Calculated properties

compound; case; theory; result
gaseous Mg(OH)(OMe); name: hydroxo(methoxo)magnesium; ωB97X-D3(BJ); "centre-to-ligand Mg–O distance 1.765 Å; O-Mg-O bond angle 178 deg"
gaseous Mg(hfac)2; hfac: hexafluoroacetylacetonato; PBE0-D3(BJ); "Mg-O bond length (central atom to ligand) 1.950 Å; IAO atomic charge at the Mg center 1.67 e; Bader charge of the central Mg atom 1.78 e"